Task: estimate the DFT-r2SCAN result for an O atom (bonded to 1 In, 1 Ga and 1 Zn; 4.00 Å from the defect) at interstitial H (charge -1; as a hydroxyl; nearest metals Zn at 2.4 Å, Zn at 2.4 Å, Ga at 2.7 Å, In at 3.0 Å and Zn at 3.4 Å) in reduced-density amorphous InGaZnO4 (ρ = 5.24 g cm⁻³) (remark: not checked against measurements; a learned potential made the glass; metals trap two of the electrons, and in HSE06 such forms are almost never as stable as charge +1; includes a lasting rearrangement of the glass; without the cell's charged background, about 0.2 eV higher per unit of positive charge; with the core hole its sign may differ).
Answer: initial-state O 1s binding-energy shift (relative to its element's mean in the defect-free film) 0.25 eV and initial-state O 1s binding-energy shift (relative to the same atom without the defect) 0.02 eV

Q: What does DFT-r2SCAN give for an O atom (bonded to 3 In and 1 Zn; 3.30 Å from the defect) at an O vacancy (charge 0; the missing O was bonded to 2 In and 2 Ga; nearest metals In at 1.9 Å, Ga at 2.2 Å, In at 2.3 Å, Ga at 2.4 Å and In at 2.9 Å) in In-Ga-Zn oxide (amorphous, 3:2:1 metal atomic ratio) (remark: not checked against measurements; a learned potential made the glass; with the core hole its sign may differ)?
A: The initial-state O 1s binding-energy shift (relative to its element's mean in the defect-free film) is 0.04 eV and the initial-state O 1s binding-energy shift (relative to the same atom without the defect) is -0.11 eV.

Task: estimate the DFT-r2SCAN result for an O atom (bonded to 1 In, 1 Ga and 1 Zn; 3.45 Å from the defect) at an O vacancy (charge +2; the missing O was bonded to 1 In and 3 Zn; nearest metals Zn at 2.0 Å, Zn at 2.3 Å, In at 2.4 Å, Zn at 2.6 Å and Zn at 3.3 Å) in In-Ga-Zn oxide (amorphous, 1:1:4 metal atomic ratio) (remark: not checked against measurements; a learned potential made the glass; without the cell's charged background, about 0.2 eV higher per unit of positive charge; with the core hole its sign may differ).
Answer: initial-state O 1s binding-energy shift (relative to its element's mean in the defect-free film) 0.25 eV and initial-state O 1s binding-energy shift (relative to the same atom without the defect) 0.29 eV

Q: What does DFT-r2SCAN give for an O atom (bonded to 2 In and 1 Ga; 3.29 Å from the defect) at an O vacancy (charge 0; the missing O was bonded to 1 In and 2 Ga; nearest metals Ga at 2.0 Å, In at 2.0 Å, Ga at 2.7 Å, Ga at 3.2 Å and In at 3.5 Å) in amorphous In-Ga-O with In:Ga = 3:1 (remark: not checked against measurements; a learned potential made the glass; with the core hole its sign may differ)?
A: The initial-state O 1s binding-energy shift (relative to its element's mean in the defect-free film) is -0.27 eV and the initial-state O 1s binding-energy shift (relative to the same atom without the defect) is 0.03 eV.

Task: estimate the DFT-r2SCAN result for an O atom (bonded to 4 In; 2.72 Å from the defect) at an O vacancy holding two H (charge +2; as one H on metal and a hydroxyl; the missing O was bonded to 4 In; nearest metals In at 2.1 Å, In at 2.2 Å, In at 2.3 Å, In at 2.6 Å and In at 3.6 Å) in amorphous In-Ga-O with In:Ga = 2:1 (remark: not checked against measurements; a learned potential made the glass; without the cell's charged background, about 0.2 eV higher per unit of positive charge; with the core hole its sign may differ).
Answer: initial-state O 1s binding-energy shift (relative to its element's mean in the defect-free film) 0.16 eV and initial-state O 1s binding-energy shift (relative to the same atom without the defect) 0.21 eV

Q: What does DFT-r2SCAN give for an O atom (bonded to 1 In and 2 Ga; 2.59 Å from the defect) at interstitial H (charge +1; as a hydroxyl; nearest metals In at 2.7 Å, In at 2.7 Å, In at 2.8 Å, In at 3.2 Å and Ga at 3.4 Å) in amorphous In-Ga-Zn oxide (In:Ga:Zn = 2:1:1) (remark: not checked against measurements; a learned potential made the glass; without the cell's charged background, about 0.2 eV higher per unit of positive charge; with the core hole its sign may differ)?
A: The initial-state O 1s binding-energy shift (relative to its element's mean in the defect-free film) is 0.14 eV and the initial-state O 1s binding-energy shift (relative to the same atom without the defect) is 0.36 eV.

Q: What does DFT-r2SCAN give for an O atom (bonded to 3 In and 1 Ga; 3.08 Å from the defect) at an O vacancy holding one H (charge +1; as H on metal; the missing O was bonded to 2 In, 1 Ga and 1 Zn; nearest metals Ga at 2.0 Å, Zn at 2.2 Å, In at 2.4 Å, In at 2.6 Å and In at 2.8 Å) in In-Ga-Zn oxide (amorphous, 4:1:1 metal atomic ratio) (remark: not checked against measurements; a learned potential made the glass; without the cell's charged background, about 0.2 eV higher per unit of positive charge; with the core hole its sign may differ)?
A: The initial-state O 1s binding-energy shift (relative to its element's mean in the defect-free film) is -0.06 eV and the initial-state O 1s binding-energy shift (relative to the same atom without the defect) is 0.05 eV.

Q: What does DFT-r2SCAN give for an O atom (bonded to 3 In and 1 Zn; 3.44 Å from the defect) at interstitial H (charge +1; as a hydroxyl; nearest metals Zn at 2.4 Å, Zn at 2.6 Å, Zn at 2.9 Å, In at 2.9 Å and In at 3.4 Å) in amorphous In-Ga-Zn oxide (In:Ga:Zn = 1:1:2) (remark: not checked against measurements; a learned potential made the glass; without the cell's charged background, about 0.2 eV higher per unit of positive charge; with the core hole its sign may differ)?
A: The initial-state O 1s binding-energy shift (relative to its element's mean in the defect-free film) is 0.38 eV and the initial-state O 1s binding-energy shift (relative to the same atom without the defect) is 0.17 eV.

Q: What does DFT-r2SCAN give for an O atom (bonded to 2 In and 1 Ga; 2.69 Å from the defect) at interstitial H (charge -1; as a hydroxyl; nearest metals Zn at 2.5 Å, Ga at 2.5 Å, In at 2.7 Å, Ga at 2.8 Å and Ga at 2.8 Å) in amorphous In-Ga-Zn oxide (In:Ga:Zn = 2:2:1) (remark: not checked against measurements; a learned potential made the glass; metals trap two of the electrons, and in HSE06 such forms are almost never as stable as charge +1; without the cell's charged background, about 0.2 eV higher per unit of positive charge; with the core hole its sign may differ)?
A: The initial-state O 1s binding-energy shift (relative to its element's mean in the defect-free film) is -0.15 eV and the initial-state O 1s binding-energy shift (relative to the same atom without the defect) is -0.15 eV.

Q: What does DFT-r2SCAN give for an O atom (bonded to 4 Zn; 3.16 Å from the defect) at interstitial H (charge -1; as a hydroxyl; nearest metals Zn at 2.4 Å, In at 2.5 Å, Zn at 2.6 Å, In at 2.6 Å and Zn at 2.8 Å) in amorphous In-Zn-O with In:Zn = 1:3 (remark: not checked against measurements; a learned potential made the glass; metals trap two of the electrons, and in HSE06 such forms are almost never as stable as charge +1; includes a lasting rearrangement of the glass; without the cell's charged background, about 0.2 eV higher per unit of positive charge; with the core hole its sign may differ)?
A: The initial-state O 1s binding-energy shift (relative to its element's mean in the defect-free film) is 0.31 eV and the initial-state O 1s binding-energy shift (relative to the same atom without the defect) is -0.11 eV.

Task: estimate the DFT-r2SCAN result for an O atom (neighbours Ga at 1.87 Å (which has 4 O), In at 2.04 Å (4 O), In at 2.20 Å (4 O); 2.53 Å from the defect) at an O vacancy (charge 0; the missing O was bonded to 3 In; nearest metals In at 1.8 Å, In at 2.0 Å, In at 2.0 Å, Ga at 3.2 Å and In at 3.6 Å) in amorphous In-Ga-O with In:Ga = 1:1 (remark: not checked against measurements; a learned potential made the glass; with the core hole its sign may differ).
Answer: initial-state O 1s binding-energy shift (relative to its element's mean in the defect-free film) -0.15 eV and initial-state O 1s binding-energy shift (relative to the same atom without the defect) 0.31 eV

Task: estimate the DFT-r2SCAN result for an O atom (bonded to 1 In and 2 Ga; 3.07 Å from the defect) at an O vacancy holding two H (charge +2; as one H on metal and a hydroxyl; the missing O was bonded to 1 In, 2 Ga and 1 Zn; nearest metals Zn at 1.8 Å, In at 2.0 Å, Ga at 2.4 Å, Ga at 2.8 Å and Ga at 3.2 Å) in amorphous In-Ga-Zn oxide (In:Ga:Zn = 1:2:1) (remark: not checked against measurements; a learned potential made the glass; includes a lasting rearrangement of the glass; without the cell's charged background, about 0.2 eV higher per unit of positive charge; with the core hole its sign may differ).
Answer: initial-state O 1s binding-energy shift (relative to its element's mean in the defect-free film) 0.08 eV and initial-state O 1s binding-energy shift (relative to the same atom without the defect) 0.22 eV